Simulation summary

the second intermediate in the aqueous cleavage of the Si-N bond of Si(OSiH3)2(OH)-NHSiH3 (a cluster model of silicon oxynitride) by OH⁻ (3 further explicit waters, etchant at 1 mol/L, associative path; at this point: adduct) was studied in ωB97M-V/SMD//B3LYP-D4, where its Wiberg index of the scissile Si–N bond to the leaving group equals 0.36, its IAO partial charge of the central Si equals 1.83 e and its net atomic charge of the leaving N from IAO population analysis equals -0.93 e. the third intermediate in the aqueous cleavage of the Si-N bond of Si(NHSiH3)(NH2)2-NHSiH3 (a cluster model of silicon nitride) by water (3 further explicit waters, in pure water, associative path; at this point: adduct) was studied in ωB97M-V/SMD//B3LYP-D4, where its Wiberg index of the scissile Si–N bond to the leaving group equals 0.34, its IAO partial charge of the central Si equals 1.72 e, its net atomic charge of the leaving N from IAO population analysis equals -0.94 e and its WBI(Si–O, new bond) equals 0.88. the third intermediate in the aqueous cleavage of the Si-N bond of Si(NH2)2F-N(SiH3)2 (a cluster model of silicon nitride) by acid hydrolysis with H3O⁺ (3 further explicit waters, etchant at 1 mol/L, associative path; at this point: adduct) was studied in ωB97M-V/SMD//B3LYP-D4, where its Wiberg index of the scissile Si–N bond to the leaving group equals 0.70, its IAO partial charge of the central Si equals 1.86 e, its net atomic charge of the leaving N from IAO population analysis equals -1.35 e and its WBI(Si–O, new bond) equals 0.78. TS3 (Si–N bond cleavage, Si nitride model cluster Si(OH)2F-NHSiH3, aqueous OH⁻ etchant) (3 further explicit waters, etchant at 1 mol/L, associative path; at this point: H transfer) was studied in ωB97M-V/SMD//B3LYP-D4, where its Wiberg index of the scissile Si–N bond to the leaving group equals 0.35, its IAO partial charge of the central Si equals 1.87 e and its net atomic charge of the leaving N from IAO population analysis equals -0.94 e. Within ωB97M-V/SMD//B3LYP-D4, the first intermediate of Si-N bond cleavage by HF2⁻ in the silicon nitride cluster model Si(NH2)F2-NH2 in aqueous solution (3 further explicit waters, etchant at 1 mol/L, associative path; at this point: adduct) is found to have a Wiberg index of the scissile Si–N bond to the leaving group of 0.77, an IAO partial charge of the central Si of 1.93 e and a net atomic charge of the leaving N from IAO population analysis of -1.01 e. the first transition state in the aqueous cleavage of the Si-N bond of Si(NH2)3-NHSi(CH3)3 (a cluster model of SiCN) by acid hydrolysis with H3O⁺ (3 further explicit waters, etchant at 1 mol/L, associative path; at this point: Si-O forms) was studied in ωB97M-V/SMD//B3LYP-D4, where its Wiberg index of the scissile Si–N bond to the leaving group equals 0.80, its IAO partial charge of the central Si equals 1.72 e, its net atomic charge of the leaving N from IAO population analysis equals -1.18 e and its Wiberg index of the developing Si···O bond equals 0.22. TS2 for Si–N bond cleavage in Si(NH2)2F–NH2 (silicon nitride cluster model) by HF2⁻ in water (3 further explicit waters, etchant at 1 mol/L, associative path; at this point: Si-N breaks) was studied in ωB97M-V/SMD//B3LYP-D4, where its Wiberg index of the scissile Si–N bond to the leaving group equals 0.05, its IAO partial charge of the central Si equals 1.95 e and its net atomic charge of the leaving N from IAO population analysis equals -0.87 e. Within ωB97M-V/SMD//B3LYP-D4, the fourth transition state in the aqueous cleavage of the Si-N bond of Si(NH2)2(OH)-NHSiH3 (a cluster model of silicon nitride) by H2SO4 (3 further explicit waters, etchant at 1 mol/L, its parts already together, associative path; at this point: H transfer) is found to have a Wiberg index of the scissile Si–N bond to the leaving group of 0.62, an IAO partial charge of the central Si of 1.80 e and a net atomic charge of the leaving N from IAO population analysis of -1.09 e.